We ran HSE06 on r2SCAN geometries on an O atom (bonded to 2 In, 1 Ga and 1 Zn; 3.20 Å from the defect) at an O vacancy holding one H (charge +1; as H on metal; the missing O was bonded to 1 Ga and 2 Zn; nearest metals Ga at 1.5 Å, Zn at 2.0 Å, Zn at 2.6 Å, Ga at 2.9 Å and Ga at 2.9 Å) in melt-quenched amorphous InGaZnO4 (quench rate 3 K/ps) (remark: such values missed their lab check; a learned potential made the glass; includes a lasting rearrangement of the glass) and found that its ¹⁷O NMR quadrupolar coupling parameter C_Q is 2.13 MHz.